DFT results

r²SCAN predicts that Na2HgI4 (I-4) has a volume per atom of 43.7 Å3/atom.
PBE gives YLuO3 (P3m1, No. 156) a calculated bandgap of 4.38 eV.
PBEsol gives ordered GaAs0.75P0.25 (Cm, No. 8) a m_e* of 0.08 m_0. Measurements on GaAs0.75P0.25 (alloy, F-43m) find an electron mass of 0.15 m_e (5.7e+18 carriers per cm³, 300 K, n-type, reflectivity and Faraday rotation).
MS2 predicts that WSnS3Te (P3m1) has a DOS within ~0.2 eV of E_F of 0.549 states/eV per atom.